When Pb3CdTe4 (Imma, orthorhombic) (ε_biax = -0.8% in the (100) plane) is calculated with DFT (r2SCAN), the distance from lead to the furthest atom in its first coordination sphere is 3.355 Å and the out-of-plane strain ε_⊥ for the (100) orientation is 0.149 %.

When Ti2PBr (P-6m2, hexagonal) (ε_biax = -1% in the (0001) plane) is calculated with MS2, the calculated band-gap energy is 0.00 eV.